First-principles data

crystal, symmetry, case, method, E_surf [J m-2]
(01-18) Sn3Se4 surface, R-3m, "top layer Sn, then Se", r2SCAN+rVV10, 0.31
In2Se3 (indium(III) selenide), Cc, "(010) surface, top layer InSe2, then Se", r2SCAN+rVV10, 0.48
CaPtSb, Pnma, "(001) surface, ending in PtSb over Ca", r2SCAN, 1.03
(110) wolframite-type magnesium tungstate surface, -, "top layer 2 O, then MgW", r2SCAN, 0.96
(10-1) Sr2TmTaO6 surface, P21/c, "top layer O, then O and O", r2SCAN, 1.34
(101) Fe7Si surface, I4/mmm, "top layer half a layer of Si, then Fe", r2SCAN, 2.55
SrZnSb2, Pnma, "(410) surface, ending in ZnSb over Sr", r2SCAN+rVV10, 0.54
(131) ThReB4 surface, Cmmm, "top layer 2 B, then ReB", r2SCAN, 2.26
CrSn(PO4)2, P21/m, "(010) surface, ending in 2 O over CrSnP2O4", r2SCAN+U, 0.53
(010) CoC4N2H4Cl2 surface, Cmmm, "top layer 2 H, then Cl", r2SCAN+rVV10, 0.16
(101) La3Ti2O7 surface, I4/mmm, "top layer half a layer of La, then O, La and O", r2SCAN, 1.06
(10-1) Sr3Al2Bi4 surface, C2/c, "top layer AlBi, then Sr", r2SCAN+rVV10, 0.46